Calculations on monolayer GaInS₃ in the α-In₂Se₃ structure with atomic sequence S–Ga–S–In–S from bottom to top (polar form with its fourfold metal at the bottom, uniform polarization reversal at fixed lattice) with DFT (LDA) (remark: not checked against measurements) yield a forward switching barrier from the polar form of 454.83 meV per 5-atom cell and a barrier for switching back from the reversed form of 13.11 meV per 5-atom cell.